Computed values

1. NaBeAs [P6_3/mmc, No. 194]: hybrid DFT (HSE06) (remark: without LO-TO splitting) ω_max(Γ) 593 cm^-1
2. Tl2CaS2 [P-3m1]: DFT (r2SCAN) (remark: without LO-TO splitting) ω_max(Γ) 262 cm^-1